DFT results

configuration 276022 of 4 Cl plus 2 extra Si on Si(001) / DFT-r2SCAN / energy relative to the starting structure: -0.73 eV